| Crystal | Case | Method | Remark | Energy change on moving the solute from its most stable bulk Mo site to the most stable segregation site (negative if bound) [eV] |
|---|---|---|---|---|
| Cu solute at the bcc Mo Σ17(530)[001] STGB | GB solute coverage = 1.15 atoms nm⁻² | RPBE | the same calculation in r2SCAN missed its lab check | -0.77 |